formula, symmetry, case, method, remark, result
orthorhombic-I HfO₂, Pbca, [001]–[010] shear strain: +3%, PET-OMAD-S (machine-learned potential), -, energy relative to the unstrained cell 4.084 meV/atom; shear stress 3.995 GPa
LaIrPd, Imma, "biaxial ε∥ = +4.5%, (001) plane", CHGNet 0.3.0 (machine-learned potential), -, "energy relative to the unstrained cell 20.26 meV/atom; mean in-plane stress, positive in tension 3.339 GPa"
inverse spinel Mg₂TiO₄, Imma, "biaxial ε∥ = +3%, (001) plane", PET-MAD-S 1.6 (machine-learned potential), -, "energy relative to the unstrained cell 12.39 meV/atom; mean in-plane stress, positive in tension 6.059 GPa"
pyrochlore Bi₂Sn₂O₇, Fd3̄m, "biaxial ε∥ = +2%, (110) plane", PET-OMAD-S (machine-learned potential), -, "energy relative to the unstrained cell 8.616 meV/atom; mean in-plane stress, positive in tension 4.964 GPa"
In3Ga2Sb5, I-4m2, +3% shear strain between [110] and [001], r2SCAN, -, energy relative to the unstrained cell 2.992 meV/atom; shear stress 0.983 GPa
NiVO4, Imma, -2.4% biaxial strain in the (001) plane, CHGNet 0.3.0 (machine-learned potential), -, "energy relative to the unstrained cell 9.626 meV/atom; mean in-plane stress, positive in tension -6.363 GPa"
Pt₇Cu, Fm3̄m, "biaxial ε∥ = +3%, (001) plane", r2SCAN, doubtful, energy relative to the unstrained cell 19.76 meV/atom
C40 CrSi2, P6222, -0.75% biaxial strain in the (0001) plane, PBEsol, -, "energy relative to the unstrained cell 1.900 meV/atom; mean in-plane stress, positive in tension -3.530 GPa"